When skippenite (Bi2TeSe2) is calculated with r2SCAN+D4, the strain at the best simple match to hexagonal BN(0001) that keeps its symmetry is 2.06 %.